Computed values

PBEsol on HSE06 geometries predicts that Y on Al's site next to interstitial H in alpha-Al2O3 (R-3c) (charge 0, spin 1/2, about C1 symmetry, nucleus: O with 3 Al at 1.87 to 1.94 Å, 1 H at 2.03 Å and 1 Y at 2.29 Å, 2.03 Å from the atom with the most spin) (remark: this charge is never the stable one) has an isotropic hyperfine parameter a for ¹⁷O of -44.5 MHz, an axial component of the ¹⁷O hyperfine tensor, (A∥ − A_iso)/2 of -12.1 MHz, a quadrupolar coupling constant χ of oxygen-17 of 2.68 MHz and a ∫(ρ↑ − ρ↓) dV over the atom's Voronoi cell of 0.070 electrons. DFT (r2SCAN) predicts that the O(i)-Hf(Si) associate in beta-silicon nitride (N↑ − N↓ equivalent to 1 μB at q = -1 and 0 μB at q = -2, higher-lying local minimum at q = -2) (remark: one charge is never the lowest (negative U); such barriers missed their lab check, and real ones can be far lower) has a classical electron capture barrier at charge -1 from the configuration coordinate diagram of 0.50 eV, an activation barrier for capture of an electron at charge -1, Marcus model of 0.87 eV and a Marcus-theory energy barrier to hole capture, initial charge -2 of 0.06 eV. DFT (PBEsol) gives the band of the Si-O stretch of OH bonded to Si (mixed with the bend of OH bonded to Si; motion of the slab's own bonds; the lower in wavenumber of 2 such; one mode per cell) at the reacting site after the step O-H* + HfCl4 → O-HfCl3* + HCl on hydroxylated α-quartz SiO2(0001) with 9.7 geminal Si–OH per nm² (1.4 nm² supercell) (remark: not checked against measurements; the product may have lower forms; less sure, as it couples to atoms that were held) an integrated IR absorption intensity per cell, polarised along the surface normal of 3.9 km/mol. HSE06-D3(BJ)//r2SCAN+rVV10 gives the etch step (*As)(*AsH)(*F)InF2 → the surface without it + InF3(g) (InF3 leaving; once the site has reacted with 3 HF) on clean InAs(110) (surface unit cell of 1.57 nm²) (remark: not checked against measurements; it's only for a move to another site; the saddle may be that of another motion) an activation energy of 0.73 eV, a reverse barrier from an intermediate of 0.64 eV and a maximum energy climb along the path through desorption, from any state to a later one of 2.54 eV. HSE06 on r2SCAN geometries gives a Ga atom (neighbours O at 1.83, 1.84, 1.89 and 1.90 Å; nearest metal Zn at 2.78 Å; 2.92 Å from the defect) at an O vacancy (charge +2; the missing O was bonded to 1 Ga and 2 Zn; nearest metals Zn at 1.8 Å, Zn at 1.8 Å, Ga at 2.9 Å, Zn at 3.1 Å and Zn at 3.5 Å) in amorphous gallium-zinc oxide (1:5 Ga:Zn) (remark: such values missed their lab check; a learned potential made the glass) a C_Q (e²qQ/h) of ⁷¹Ga of 24.6 MHz and an EFG asymmetry parameter η of 0.66. HSE06 on r2SCAN geometries predicts that an O atom (bonded to 1 In, 1 Ga and 1 Zn; 3.06 Å from the defect) at interstitial H (charge -1; as a hydroxyl; nearest metals Zn at 2.6 Å, In at 2.7 Å, Ga at 2.8 Å, Zn at 2.8 Å and In at 2.8 Å) in amorphous In-Ga-Zn-O (In:Ga:Zn = 5:1:6) (remark: such values missed their lab check; a learned potential made the glass; it may ionize in a larger cell; metals trap two of the electrons, and in HSE06 such forms are almost never as stable as charge +1) has an electric quadrupole coupling constant C_Q of the O-17 nucleus of 4.48 MHz. PBEsol ΔSCF on r2SCAN+rVV10 geometries predicts that a surface N atom (bonded to H and 3 Ga; level with the adsorbate-free surface's top heavy atom) beside the adsorbed product of the step N2H4 → NHNH2* + H* (N2H4 dissociates at a bond to H) on clean GaN(10-10) (surface coverage 1.01 nm⁻²) (remark: its lab check passed, but had no case like this; the product may have lower forms) has a N 1s binding energy (referenced to the vacuum level of the adsorbate-free surface, calibrated to one measured line) of 402.88 eV and an EB(N 1s) − EB(substrate N 1s) of 0.80 eV. HSE06 on r2SCAN geometries gives an O atom (bonded to 1 In, 1 Ga and 1 Zn at 1.87 to 2.06 Å) in amorphous In-Ga-Zn-O (In:Ga:Zn = 2:1:3) (pristine, quenched model 4) (remark: such values missed their lab check; a learned potential made the glass) an electric quadrupole coupling constant C_Q of the O-17 nucleus of 6.36 MHz. r2SCAN+rVV10 predicts that a 4-atom Nb cluster on CH3-terminated Si(111), with one CH3 per top-layer Si atom (lowest-energy non-flat-lying structure) has a minimum intra-cluster Nb-Nb bond length of 2.49 Å, a shortest bond length to surface H of 2.42 Å, a Q_Bader of the cluster of 0.33 e, a Hirshfeld net spin population N↑ − N↓ of the cluster of 0.0 Bohr magnetons and an E_adh, frozen free-cluster reference (positive = bound) of 0.83 eV. hybrid DFT (HSE06) gives the point defect W(i) in monoclinic hafnium oxide (P21/c) (net magnetization 1 μB (q = -3), 0 μB (q = -4)) (remark: one charge is never the lowest (negative U); the host also self-traps holes; such energies were too low in their lab check) a vertical transition energy for radiative hole capture, initial charge state -4 of 4.52 eV. DFT (r2SCAN) predicts that oxygen vacancy in amorphous indium–germanium oxide (In:Ge atomic ratio 5:1) (remark: a learned potential made the glass; not checked against measurements) has a standard deviation across sites of the minimum activation energy for a single vacancy jump, in the +2 charge state of 0.30 eV. LAK with a full core hole on r2SCAN geometries gives an O atom (neighbours Ga at 1.93 Å (which has 5 O), In at 2.07 Å (6 O), In at 2.19 Å (6 O)) in amorphous In-Ga-Zn-O (In:Ga:Zn = 3:1:1) (quenched sample no. 7, free of defects, convolved with a 1 eV broadening function, energies calibrated on the observed peak of ZnO) (remark: not checked against measurements; a learned potential made the glass) an O K-edge σ_abs at peak 1 of 4 of 0.94 Mb, a X-ray absorption cross-section σ at the 2nd of 4 O K-edge peaks of 0.68 Mb, a peak absorption cross section σ_peak at the oxygen K edge (3rd peak out of 4) of 0.57 Mb and an O K-edge NEXAFS peak height (absolute cross section, 4th of 4 peaks) of 0.49 Mb. binary-encounter-Bethe (BEB) theory on Hartree-Fock orbitals with an ωB97M-V threshold predicts that gaseous NiH(dmamp) (name: (1-dimethylamino-2-methyl-2-propoxo)hydridonickel) (remark: not checked against measurements; its ionization threshold is unsure) has a total electron-impact ionization cross section at 70 eV of 20.6 Å², a total electron-impact ionization cross section at 100 eV of 20.7 Å², a total electron-impact ionization cross section at 200 eV of 17.4 Å², a total electron-impact ionization cross section at 500 eV of 10.8 Å² and a total electron-impact ionization cross section at 1000 eV of 6.70 Å². HSE06 on r2SCAN geometries predicts that a Zn atom (bonded to 4 O; 3.59 Å from the defect) at interstitial H (charge -1; as a hydroxyl; nearest metals Zn at 2.3 Å, Zn at 2.4 Å, In at 2.8 Å, Zn at 3.0 Å and In at 3.0 Å) in amorphous indium-zinc oxide (1:2 In:Zn) (remark: such values missed their lab check; a learned potential made the glass; it may ionize in a larger cell; metals trap two of the electrons, and in HSE06 such forms are almost never as stable as charge +1) has a ⁶⁷Zn NQCC (C_Q) of 8.6 MHz. r2SCAN on HSE06 geometries gives the Si(Hf)-B(Si) associate in hafnon (hafnium silicate) (charge 0, spin 1/2, about C1 symmetry, nucleus: Hf with 8 O at 2.00 to 2.49 Å, 2.49 Å from the atom with the most spin) (remark: a lower, rearranged state exists; the isotropic part lacks core polarization) an A_iso(¹⁷⁷Hf) of -12.6 MHz and an axial part (A∥ − A_iso)/2 of the ¹⁷⁷Hf hyperfine tensor of -0.59 MHz. LAK on r2SCAN geometries gives an O atom (bonded to 4 Zn; 3.91 Å from the defect) at interstitial H (charge -1; as H on metal; nearest metals Ga at 1.5 Å, Zn at 2.8 Å, Zn at 2.9 Å, Ga at 3.1 Å and Ga at 3.2 Å) in amorphous Ga-Zn oxide (Ga:Zn = 1:1) (remark: such values missed their lab check; a learned potential made the glass; usually not the lowest form at this charge) an electric quadrupole coupling constant C_Q of the O-17 nucleus of 2.26 MHz. hybrid DFT (HSE06) predicts that polar orthorhombic (Pca21) HfO2 with Sr on 6.25% of the cation sites and Mo on 6.25% of the cation sites (stress-free, one quasi-random Hf28Sr2Mo2O64 cell) (remark: not checked against measurements; uncertain, as one strain is very soft) has a K_VRH of 134 GPa and a modulus of rigidity (Hill average) of 83 GPa. RPBE predicts that a single Bi adatom at a square-microfacet (A-type) step on the Ru(0001) surface (remark: the same calculation in r2SCAN+rVV10 missed its lab check on metal adatoms) has an energy change on adsorbing a free atom at the step's foot (negative if bound) of -4.373 eV. r2SCAN-D4/SMD//B3LYP-D4 predicts that Si-N bond scission by aqueous H3PO4 in SiF3-NHSi(OH)3 (a model cluster for Si3N4) (3 added explicit waters, c(etchant) = 1 mol/L, along the associative path) (remark: this method missed its lab check; the change with temperature is unreliable; another path, with a much lower barrier, may be taken instead; ωB97M-V's Si-N barriers are far below those from measured etch rates) has a log10 of the pseudo-first-order Eyring rate constant per bond in s⁻¹ at 80 °C and 1 mol/L etchant of 8.0 and a log10 of the pseudo-first-order Eyring rate constant per bond in s⁻¹ at 160 °C and 1 mol/L etchant of 6.7. DD-PBE0 on HSE06 geometries gives the point defect Cr(Ga) in zincblende gallium arsenide (F-43m) (charge -1, spin 2, about Cs symmetry, nucleus: Ga with 4 As at 2.44 to 2.47 Å, 3.99 Å from the atom with the most spin, mean of 4 alike) a ∫(ρ↑ − ρ↓) dV over the atom's Voronoi cell of 0.012 electrons. HSE06 on r2SCAN+rVV10 geometries gives monoclinic (P21/c) Hf0.5Zr0.5O2 with Sc on 6.25% of cation sites and H on 3.12% of anion sites (zero pressure, one Hf15Zr15Sc2O62H2 SQS) (remark: not checked against measurements) a ΔE vs. Pca2_1 of -71.1 meV per formula unit. HSE06 (partly with r2SCAN force constants) + T-matrix and Boltzmann transport gives the point defect La(B) in c-boron nitride (charge state +2, free-carrier scattering neglected) (remark: the same calculation in r2SCAN missed its lab check on dopants that give free carriers; the defect's scattering is probably a little low; rough, as it's largely extrapolated to long waves; from a small supercell, whose images affect the defect strongly) a phonon thermal conductivity at 300 K and a defect density of 1 × 10²¹ cm⁻³ of 63.0 W m⁻¹ K⁻¹. hybrid DFT (HSE06) gives the point defect Co(La) in A-lanthanum oxide a shortest Co–O bond length, q = 0 of 1.81 Å, a Co displacement from the ideal lattice site, charge state 0 of 0.75 Å, a shortest Co–O bond length, q = -1 of 1.98 Å, a Co displacement from the ideal lattice site, charge state -1 of 0.80 Å, a shortest Co–O bond length, q = -2 of 1.90 Å and a Co displacement from the ideal lattice site, charge state -2 of 1.09 Å. TASK gives substitutional Zn on an Hf site near the amorphous HfO2/amorphous InGa3Zn2O8 interface (distance to interface 2 = 1.3 Å, in a-HfO2, O coordination number 6) (remark: one site in one model; involves a charge at which the stack's own anions bond to each other; not converged with the cell's size; the same calculation in HSE06 missed its lab check) a Fermi level above the amorphous InGa3Zn2O8 VBM at which charge states +2 and -2 have equal formation energy of 0.35 eV.